r²SCAN+rVV10 gives the reaction N-H* + SiH3Me → N-SiH2Me* + H2 (first ligand exchange) on β-Si3N4(0001) surface with 6.0 NH2/nm² and 6.0 NH/nm² (calculated in a cell of 1.50 square nanometers) a H···H distance at the TS (bond formation) of 1.26 Å, a saddle-point distance R(Si···N) of the bond formed in the reaction of 1.83 Å, a saddle-point distance R(N···H) of the bond broken in the reaction of 1.15 Å, a saddle-point distance R(Si···H) of the bond broken in the reaction of 2.05 Å and a lower bound on the imaginary barrier frequency ω‡ of 920 cm⁻¹.
LDA + Kubo-Greenwood on PBEsol geometries gives randomly placed F atoms on Si sites in NiSi (Pnma) (12.0 per 100 lattice sites, or 24% of the Si sites, atoms at rest, averaged over directions) (remark: the lattice partly rebuilt itself on relaxing; a cell changed shape, which a film might not allow; not fully relaxed) a residual electrical resistivity of 198 micro-ohm cm and a ratio of residual resistivity ρ0 to defect content of 17 μΩ cm per % of sites.
PBEsol gives the band of the Hf-O stretch of OH bonded to Hf (one mode per cell) at the reacting site after the step Hf-O-H* + AlMe3 → Hf-O-AlMe2* + CH4 (earlier: HfCl4 binds at O-H and loses Cl as HCl, then H2O replaces the grafted group's Cl with OH, releasing HCl (three times)) on OH-terminated α-cristobalite SiO2(101) with 4.9 single Si-OH groups per nm² (cell covering 1.6 square nanometres) (remark: not checked against measurements; the product may have lower forms; less sure, as it couples to atoms that were held) an IR intensity per cell with the field normal to the surface of 0.0 km/mol.
rev-vdW-DF2 predicts that the reaction AlH2I* → AlHI* + H* on Al/Cu-terminated η2-CuAl(001) (axes b < c < a) (remark: this method missed its lab check; a lower path, on which other bonds change too, may exist; the barrier may be too low, as DFT didn't follow the whole path) has an intrinsic activation energy of the surface step, from the adsorbed reactant of 0.75 eV and a transition-state level on the energy profile, with the gas-phase reactant as zero of -1.46 eV.
HSE06 on r²SCAN geometries predicts that a Zn atom (bonded to 4 O; 3.69 Å from the defect) at an O vacancy (charge +2; the missing O was bonded to 4 Zn; nearest metals Zn at 2.2 Å, Zn at 2.4 Å, Zn at 2.5 Å, Zn at 2.8 Å and Zn at 3.5 Å) in In-Zn-O in the amorphous phase (In:Zn at. ratio 1:3) (remark: such values missed their lab check; a learned potential made the glass; the sign means little, as η is near 1) has a ⁶⁷Zn C_Q of -27.3 MHz.
rev-vdW-DF2 on r²SCAN+rVV10 geometries predicts that the reaction Nb-O + H2S → Nb-SH + H-O of one molecule with one Nb-O bond in amorphous-phase Nb2O5 (one scissile bond of 2.01 Å selected for a low-lying transition state, with 5 O around the target Nb and 2 Nb around the leaving O, whose other bond is at 151° to it) (remark: barely checked against measurements; a learned potential made the glass; other bonds change too; probably about 0.2 eV too low, to judge by coupled cluster on molecules; the search is unsure in glasses with a metal; the attacked bond doesn't fully break) has a barrier height ΔE‡ relative to the infinitely separated molecule and glass of 0.21 eV and an activation barrier ΔE‡ referenced to the molecule's most stable precursor state at the bond of 0.39 eV.
r²SCAN predicts that an In atom (with a share of the trapped electrons; neighbours O at 2.12, 2.15, 2.19 and 2.23 Å; nearest metal In at 2.91 Å; 5.06 Å from the defect) at an O vacancy holding one H (charge -1; as H on metal; the missing O was bonded to 3 In and 1 Ga; nearest metals In at 1.9 Å, In at 2.0 Å, Ga at 2.1 Å, In at 2.7 Å and Ga at 3.7 Å) in amorphous In-Ga oxide (In:Ga = 3:1) (remark: such values missed their lab check, which had only other elements; a learned potential made the glass; it may ionize in a larger cell; metals trap two of the electrons, and in HSE06 such forms are almost never as stable as charge +1) has a quadrupole coupling constant C_Q of ¹¹⁵In of 261 MHz and a η (EFG) of 0.45.
PBEsol on HSE06 geometries predicts that Ni at the Sn position (Ni_Sn) in rutile SnO2 (charge +1, spin 1/2, about C2v symmetry, nucleus: Ni with 6 O at 1.85 to 1.93 Å, part of the defect, 1.93 Å from the atom with the most spin) (remark: transition-metal guests' couplings missed their lab check) has an isotropic component of the nickel-61 hyperfine tensor of 9.30 MHz and an axial nickel-61 hyperfine coupling constant b (convention A∥ = a + 2b) of 2.35 MHz.
HSE06 predicts that a near-interface H-decorated C_Si defect in the polar-face SiO2/4H-SiC stack (1.4 Å inside 4H-SiC from interface 2, SiO2/4H-SiC on the (000-1) C face) (remark: one site in one model; not checked against measurements) has a dissociation energy for release of a free H atom, defect charge q = +1 in both initial and final states of 3.39 eV, a dissociation energy for release of a free H atom, defect charge q = 0 in both initial and final states of 1.72 eV, a dissociation energy for release of a free H atom, defect charge q = -1 in both initial and final states of 2.54 eV, a binding energy with respect to free atomic hydrogen for a mid-gap Fermi level in 4H-SiC (positive means favourable) of 1.76 eV and a binding energy with respect to free atomic hydrogen for a Fermi level at the 4H-SiC conduction-band edge (positive means favourable) of 2.04 eV.
harmonic transition-state theory on RPBE//rev-vdW-DF2 predicts that the reaction TiO(CH3CH(CH3)O)3* → Ti(CH3CH(CH3)O)3* + O* on N/Ti-terminated TiN(100) (remark: a lower minimum than the products' lies just after the saddle) has a log10 kb (s⁻¹ per site, unit coverages) at 300 °C of 3.8.
r²SCAN+rVV10 predicts that the VN/Al0.86B0.14N/VN stack in short circuit ((0001)-oriented wurtzite film, N-terminated (111) electrodes) (8 cation planes, ordered alloy with zigzag chains of the minority cation, rock-salt VN strained to the film, single domain, planes counted from the interface the polarization points away from) (remark: not checked against measurements; an electrode reconstructed; an interface reacted) has an out-of-plane polar offset Δz(cation–anion) at cation plane 1 of 0.54 Å, an out-of-plane polar offset Δz(cation–anion) at cation plane 2 of 0.55 Å, an out-of-plane polar offset Δz(cation–anion) at cation plane 3 of 0.55 Å, an out-of-plane polar offset Δz(cation–anion) at cation plane 4 of 0.55 Å, an out-of-plane polar offset Δz(cation–anion) at cation plane 5 of 0.55 Å and an out-of-plane polar offset Δz(cation–anion) at cation plane 6 of 0.55 Å.
DD-PBE0 on HSE06 geometries predicts that a pair made of As at the N position and As at the N position (As_N–As_N) in wurtzite GaN (charge +1, spin 1/2, about Cs symmetry, nucleus: Ga with 3 N at 1.92 to 1.93 Å and 1 As at 2.28 Å, 2.28 Å from the atom with the most spin, mean of 2 alike) has a ⁶⁹Ga quadrupolar coupling constant CQ of 13.2 MHz and a net spin within the atom's Voronoi cell of 0.002 electrons.